DFT results

When Li4Ni3FeO8 [P-1, #2] is calculated with r²SCAN+U, the magnetic moment per atom is 0.00 μB/atom.